Simulation summary

Tl2HgInO4 (P4/mmm) by r2SCAN => shear modulus μ 26 GPa, elastic modulus (E) 73 GPa
Fe2Pt2O7 (P21/c) by r2SCAN+U => shear modulus μ 83 GPa, elastic modulus (E) 222 GPa